First-principles data

compound, system, theory, remark, "log₁₀ of the uptake selectivity ratio, oxidized Mo over SiO2, at 150 °C", "log₁₀ of the uptake selectivity ratio, oxidized Mo over SiO2, at 250 °C", "log₁₀ of the uptake selectivity ratio, oxidized Mo over SiO2, at 350 °C"
natively oxidised molybdenum (modelled by amorphous MoO3 with 4.1 OH per square nanometre) against amorphous SiO2 with 4.1 OH per square nanometre, "initial uptake of HfCl4 after the inhibitor trimethoxy(propyl)silane (100 Pa; a layer with a one-molecule gap in each cell wherever it stays), precursor pressure of 10 Pa", transition-state theory on rev-vdW-DF2//r²SCAN+rVV10 (no better than guessing on published processes), "this method missed its lab check on sticking probabilities; first steps on ideal surfaces, not a film's selectivity; one patch of a glass that a learned potential made; the slab has a lower form; this approach missed its lab check on selectivity; uptake on oxidised Mo is rough", -0.1, 0.0, 0.2